DFT results

When tetragonal Cu$_2$SrSiAs (I4mm, #107) is calculated with DFT (r2SCAN), the ΔE$_f$ is -0.5 eV/atom.

We ran PBE+D3 on monoclinic C$_3$SeBr (C2/c, #15) and found that its ΔE$_f$ is 0.4 eV/atom.

When KInCl3 (P312) is calculated with DFT (r2SCAN), the ΔE$_f$ is -1.7 eV/atom.

We ran r2SCAN+rVV10 on monoclinic SbOBr (P2$_1$, #4) and found that its ΔE$_f$ is -1.1 eV/atom.